Simulation summary

formula; space group; system; method; remark; result
a Si dangling bond (backed by one Ge, one O and one Si) near the interface of HfO2/SiO2 on Si0.5Ge0.5(001) strained to Si; -; 0.7 Å into the Si0.5Ge0.5 from interface 1, the upper (001) face of Si0.5Ge0.5 against SiO2, total charge 0, reaction: Si-H → bare Si + H in a nearby bond; HISS; "one path at one site in one model; the same calculation in HSE06 missed its lab check"; "activation energy of the forward reaction 3.43 eV; reverse reaction barrier 0.95 eV; energy of the final state relative to the initial state 2.49 eV"
(CH3)3CNH2(ads) → (CH3)3CNH(ads) + H(ads) on Mo(110) at a Br precoverage of 5.3 nm⁻²; -; in-plane cell area 1.12 nm²; rev-vdW-DF2; "this method missed its lab check on clean surfaces' barriers; the layer rearranges into a higher form than its reference, and a lower one may exist"; "E_a from the adsorbed reactant 1.06 eV; TS energy shift, covered minus clean surface, gas-referenced 0.77 eV"
amorphous InGaZnO4 surface at a coverage of 6.9 OH per nm²; -; "surface Ga atom (bonded to 4 O, and to N of the adsorbate; 1.0 Å below the adsorbate-free surface's top heavy atom; one of 2 alike) beside intact adsorbed In(NMe2)3, adsorbed at a surface density of 0.86 × 10¹⁴ per cm²"; r²SCAN ΔSCF on r²SCAN+rVV10 geometries; "its lab check passed, but had no case like this; one small patch, and a learned potential made the glass; the surface is metastable, as it has a lower form"; "Ga 2p3/2 core-level shift with respect to the substrate line 0.26 eV; Ga 2p3/2 CLS in the initial-state approximation, relative to the substrate peak 0.03 eV; core-hole screening contribution to the Ga 2p3/2 BE shift relative to the substrate signal 0.23 eV"
hexagonal MoS2; P63/mmc; 2H polytype, pure shear stress on the (0001) plane in the [1-100] direction; optB88-vdW; -; "true shear stress at a shear strain of 1.4% 0.18 GPa; true shear stress at a shear strain of 2.4% 0.31 GPa; true shear stress at a shear strain of 3% 0.36 GPa; true shear stress at a shear strain of 3.5% 0.40 GPa; true shear stress at a shear strain of 4.4% 0.46 GPa; true shear stress at a shear strain of 5.2% 0.48 GPa"
third intermediate, HF2⁻(aq) cleavage of Ge-O in Ge(OH)F2-OGe(OH)3 (cluster model of GeO2); -; "3 further explicit waters, etchant at 1 mol/L, associative path; at this point: adduct"; B3LYP-D4/C-PCM; -; length of the Ge–O bond to the leaving group 1.799 Å
Sn(OH)3-OSn(OH)3 + H2O2 (aq), TS3 of Sn-O cleavage, SnO2 cluster model, O-O bond of H2O2 preserved; -; "3 further explicit waters, etchant at 1 mol/L, a path on which the metal first binds the new group; at this point: Sn-O breaks"; B3LYP-D4/C-PCM; -; imag. freq. (abs. value) 107 cm-1
4H-SiC; -; substitutional vanadium on the silicon site complexed with interstitial carbon, 4H polytype, charge +2, spin 1/2, on the quasi-cubic site of Si, about Cs symmetry, nucleus: C with 1 C at 1.46 Å, 3 Si at 1.91 to 2.17 Å and 1 V at 2.13 Å, 2.13 Å from the atom with the most spin; HSE06; -; "A_iso(¹³C) -9.45 MHz; axial component b of the carbon-13 hyperfine tensor (A∥ = a + 2b) 6.88 MHz; Voronoi spin population of the atom 0.062 electrons; p-orbital spin population in the atom's PAW sphere 0.025 electrons"
ZnTe; -; Nb_Zn; DD-RSH-CAM; -; "ZPL for capture of a valence-band hole (initial charge state 0) 1.57 eV; Franck-Condon shift d_FC for capture of a hole by a center of charge 0 0.29 eV; average phonon energy for hole capture in charge state 0 15 meV; lower bound on the HR factor for hole capture at charge 0 19.0; classical NMP hole-capture barrier (initial charge state 0) 1.39 eV; free-to-bound emission peak (radiative hole capture, initial q = 0) 1.28 eV"
clean β-Si3N4(0001) slab; -; "C atom (bonded to H and 2 C, and to Si of the surface; C-C 1.48 Å, C-surface Si 1.93 Å) of adsorbed MgCp2 (with a ligand detached from its metal), adsorbed at a surface density of 0.67 × 10¹⁴ per cm²"; r²SCAN on r²SCAN+rVV10 geometries; "the surface is metastable, as it has a lower form; partly dissociated, with a bond stretched by over 18%; at best metastable, as a reacted form is lower"; "ground-state q_Bader(C) -0.59 e; net Bader charge of the core-ionized carbon atom, core-hole charge included -1.41 e; Bader electron gain ΔN of the adsorbate in response to core ionization (overestimates the transferred charge) 0.23"
m-ZrO2; -; Os_Zr, charge +1, spin 3/2, about C1 symmetry, nucleus: O with 1 Os at 2.04 Å and 3 Zr at 2.23 to 2.52 Å, 2.04 Å from the atom with the most spin; HSE06; -; p-orbital spin population in the atom's PAW sphere 0.068 electrons
non-crystalline In–Ga–Zn oxide with [In]:[Ga]:[Zn] = 3:2:1; -; "O atom (bonded to 2 Ga and 1 Zn; 3.22 Å from the defect) at an O vacancy (charge 0; the missing O was bonded to 2 In, 1 Ga and 1 Zn; nearest metals In at 1.7 Å, Ga at 1.8 Å, Zn at 2.2 Å, In at 2.4 Å and In at 3.4 Å)"; LAK on r²SCAN geometries; "such values missed their lab check; a learned potential made the glass"; nuclear quadrupole coupling constant C_Q of ¹⁷O 4.44 MHz
non-crystalline In–Ga–Zn oxide with [In]:[Ga]:[Zn] = 4:2:3; -; "Ga atom (bonded to 4 O; 3.80 Å from the defect) at an O vacancy holding one H (charge -1; as H on metal; the missing O was bonded to 1 In, 1 Ga and 2 Zn; nearest metals Ga at 1.7 Å, Zn at 1.9 Å, Zn at 1.9 Å, In at 2.6 Å and Ga at 3.2 Å)"; LAK on r²SCAN geometries; "such values missed their lab check; a learned potential made the glass; metals trap two of the electrons, and in HSE06 such forms are almost never as stable as charge +1"; quadrupole interaction constant C_Q of the ⁷¹Ga nucleus 17.4 MHz
a-In-Zn-O (cation ratio In:Zn = 1:5); -; "Zn atom (bonded to 4 O; 3.69 Å from the defect) (the higher in shift of 2 such) at an O vacancy holding one H (charge -1; as H on metal; the missing O was bonded to 2 In and 2 Zn; nearest metals Zn at 1.8 Å, Zn at 2.0 Å, In at 2.3 Å, In at 2.7 Å and Zn at 3.4 Å)"; r2SCAN; "not checked against measurements; a learned potential made the glass; it may ionize in a larger cell; metals trap two of the electrons, and in HSE06 such forms are almost never as stable as charge +1; without the cell's charged background, about 0.2 eV higher per unit of positive charge; with the core hole its sign may differ"; "initial-state zinc 1s core-electron binding energy minus its mean value in the film without defects 0.25 eV; initial-state Zn 1s core-level binding energy shift relative to the same atom in the defect-free structure 0.07 eV"
the reactant complex of the gas-phase ligand exchange TiHCl3 + AlH3 → TiH2Cl2 + AlH2Cl; -; singlet; ωB97X-D3(BJ); -; "distance between the Ti and Cl atoms whose bond is broken in the reaction 2.19 Å; Mayer bond order (MBO) of the Ti–Cl bond cleaved during the reaction 1.18; distance between the Al and H atoms whose bond is broken in the reaction 1.66 Å; Mayer bond order (MBO) of the Al–H bond cleaved during the reaction 0.59; r_Ti–H (bond formed during the reaction) 1.93 Å; Mayer bond order of the Ti–H bond formed in the reaction 0.36"
thermal ALD of CuAl on Al/Cu-terminated η2-CuAl(001) (axes b < c < a) from Cu(P(CH3)3)(acac), then Al(CH3)3, then H2; -; doses: 10 Pa for 2 s then 100 Pa for 10 s then 100 Pa for 10 s, with 5 s purges, acac: acetylacetonate; a mean-field microkinetic model on optB88-vdW//rev-vdW-DF2 (worse than guessing on published processes); "this model missed its lab check; growth from the precursor alone may be false; the model has no sink for the precursor's carbon, so any that stays limits growth; saturation is unsure, as dense layers rebuild the surface; no growth of CuAl, with solid Al2O3 favoured; that may be false, as this functional puts deposition too far uphill; not yet steady"; "net GPC (Al, 300 °C) 0.017 atoms/nm²; net GPC (Cu, 300 °C) 0.0084 atoms/nm²"
normal Si–O bond near the interface of SiO2 on Si0.75Ge0.25(001) with its lattice strained to that of Si; -; 0.8 Å into the amorphous SiO2 from interface 1, total charge 0, reaction: Si-O + NH3 → Si-NH2 + H-O; r2SCAN; "one path at one site in one model; may include a change elsewhere in the stack; not checked against measurements"; "energy change from the isolated neutral site and gaseous NH3 to the initial state 0.34 eV; energy at the top of the minimum-energy path relative to the unreacted neutral site and isolated NH3 2.66 eV; final-state energy, E_FS, with the bare neutral site and NH3 in the gas phase as the energy zero 2.27 eV"
baddeleyite-type HfO2; -; C_O–Y_Hf, charge 0, spin 1/2, on the O site with 3 Hf at a mean 2.08 Å, about C1 symmetry, nucleus: Hf with 6 O at 2.07 to 2.27 Å and 1 C at 2.23 Å, 2.23 Å from the atom with the most spin; DD-PBE0 on HSE06 geometries; -; Voronoi spin population of the atom 0.013 electrons
Mo substituting for Si at the coincidence CoSi2–bilayer graphene interface (Si-terminated CoSi2(111)); -; substituting for Si 4.6 Å from the interface plane, one solute atom per 1.10 nm², matched at 3:7 surface cells, rotated by 10.9°, graphene strained by 0.1% and 0.1%; r²SCAN+rVV10; "not checked against measurements; an idealized interface, with no sites tried inside the graphene"; energy change on moving the solute from a substitutional site in bulk CoSi2 to the segregation site -0.25 eV
heavily Be-doped Si3Ge (P-4m2) with 2.08% substitution on the Si sublattice (7.5×10²⁰ cm⁻³); -; ordered alloy, periodic neutral dopants, 2Si+2Ge neighbor site, undoped r2SCAN lattice parameters, site sym. mm2, w/o SOC; LAK on r²SCAN geometries; "the same calculation in HSE06 missed its lab check; another form is close in energy, and other methods may prefer it"; "optical (conductivity) effective mass of holes in the c direction (undoped host, RBA, same carrier density) 0.390 m_0; m*_opt ⊥ c (rigid-band model of the undoped host at the same hole density) 0.388 m_0"
epitaxial Al0.25Ga0.75N constrained to the in-plane lattice of its GaN(0001) substrate; -; "N vacancy with added H (charge 0; 0.9 Å into the GaN from the interface at the Ga face (0001) of GaN; nearest its centre are H at 0.0 Å, Ga at 1.7 Å and Ga at 1.7 Å) in a stack"; PBEsol on HSE06 geometries; "atoms' shifts narrowly missed their lab check; one small model of the interface; the alloy is an ordered stand-in"; "defect-induced N 1s XPS binding energy shift in the initial-state approximation for the one atom of the lower-valued of 2 types located 3.4 Å from the center of the defect 0.08 eV; change in N 1s binding energy on introducing the defect (initial-state model, single atom, higher in value of 2 kinds of site 3.4 Å from the defect centre) 0.28 eV; initial-state ΔBE(Ga 2p) due to the defect (avg. of 2 atoms, 3.5 Å from defect center) 0.05 eV"
H interstitial in amorphous In-W-Zn-O (In:W:Zn = 3:1:2); -; structure 3, 155 atoms per cell; r2SCAN; "a learned potential made the glass; not checked against measurements; the RPA puts such levels lower in energy"; "+1/-1 charge-state transition level measured downward from the CBM (each charge at its preferred site, non-hydride configurations excluded at -1) -0.65 eV; E_C − ε(+1/-1) with each charge state at its lowest-energy site -0.31 eV"
hexagonal VN; P-6m2; vacancy-mediated hafnium diffusion, substitutional on the V site, paired with a V vacancy, chemical potentials limited by the elemental phases or spontaneous vacancy formation, competing compounds neglected; r2SCAN; "this method missed its lab check; a structure wasn't relaxed in its final electronic state; diffusion in real samples may be far faster"; "activation energy of diffusion with equilibrium vacancies, V-rich 6.45 eV; activation energy of diffusion with equilibrium vacancies, N-rich 3.74 eV"
a-In-Ga-O (cation ratio In:Ga = 1:5); -; "O atom (bonded to 1 In and 3 Ga; to 1 In and 2 Ga without the defect; 2.70 Å from the defect) at an O vacancy with two H 3.9 and 4.1 Å away (charge 0; as two H on metals; the missing O was bonded to 3 Ga; the metals nearest to the vacant site are Ga at 2.1 Å, Ga at 2.1 Å, Ga at 2.8 Å, Ga at 2.9 Å and Ga at 2.9 Å)"; r2SCAN; "such values missed their lab check; a learned potential made the glass; includes a lasting rearrangement of the glass"; "nuclear quadrupole coupling constant C_Q of ¹⁷O 2.13 MHz; η (EFG) 0.70"
substitutional Sb at the Si site near the interface between SiO2 and the polar faces of 4H-SiC; -; SiO2 on carbon-face (000-1) 4H-SiC, site in the SiC 1.3 Å away from interface 2, with 4 nearest-neighbour C; HSE06; "one site in one model; includes a wider rearrangement of the stack; not converged with the cell's size; this method missed its lab check; includes rebonding"; mass-weighted displacement ΔQ between charge states +1 and -1 11.4 amu^½ Å